First-principles data

Compound, Symmetry, Case, Method, Remark, Result, expt.
galena (PbS), -, -, hybrid DFT (HSE06), -, calculated maximum bandgap in the neighbourhood of the Fermi energy 0.828 eV; calculated occupied-unoccupied gap 0.828 eV, band gap 0.41 eV (bulk)
Li10ZnAgCu2, C2, -, vdW-DF-C09, -, DOS near EF (about ±0.4 eV) 0.357 states/eV per atom; Li5AgCu–Li5ZnCu mixing energy (Imm2 endmembers as reference) -4.670 meV/atom, -
Zr2RhNiCu2In2, P-4m2, "neutral point defect v_Zr, 32-atom cell, from the pure elements", hybrid DFT (HSE06), doubtful: it includes the strain energy of another functional's geometry, defect formation enthalpy ΔHf 1.99 eV, -
TiTa4Mo5, P4/mmm, "(110) face, 4.5 Å film", HISS, doubtful: it includes the strain energy of another functional's geometry, E_surf 3.07 J m⁻², -
TiPdNi4, F-43m, "neutral point defect v_Pd, 24-atom cell", r2SCAN+rVV10, -, DOS near EF (about ±0.4 eV) 0.956 states/eV per atom, -
palmierite-type Ba3Nb2O8, R-3m, "point defect Ce_Nb, 1 in 4", SCAN+rVV10, -, calculated maximum bandgap in the neighbourhood of the Fermi energy 2.083 eV; calculated occupied-unoccupied gap 0.000 eV, -
Nb2AuC, R-3m, "neutral Nb interstitial, 28-atom cell", DFT (r2SCAN), -, displacement d_max of the most displaced host atom 0.925 angstrom, -
La2Pd3ZnGe4, C222, "Sn substituting for Ge (site 2 of 3), 1 in 12", hybrid DFT (HSE06), doubtful: it includes the strain energy of another functional's geometry, ΔE_sub 0.20 eV, -
GaAl3Sb4, Amm2, "point defect Se_Sb (next to 4 Al), 1 in 16", PET-MAD-S 1.6+D3(BJ) (machine-learned potential), -, ΔE_sub -0.73 eV, -
In2Ga3P3S3, Pmm2, -, hybrid DFT (HSE06), -, calculated E_gap 2.22 eV, -
HfSb2, P4/nmm, "neutral Sb-on-Hf antisite, 24-atom cell, Sb-rich", hybrid DFT (HSE06), doubtful: it includes the strain energy of another functional's geometry, defect formation enthalpy ΔHf 1.20 eV, -
AcZn2VN4, I-42m, -, SevenNet-0 (machine-learned potential), -, G_Hill 38.26 GPa; VRH-averaged elastic modulus E 103.8 GPa; C11 199.8 GPa; C12 106.8 GPa; C13 97.54 GPa; C33 126.0 GPa, -